Simulation summary

Within r2SCAN+rVV10, CuAl2Sn2P5 (I4/mmm, #139) is found to have a net moment of 0.00 μB per atom.
Within r²SCAN, ScRu3Au (Cm, #8) is found to have a net moment of 0.00 μB per atom.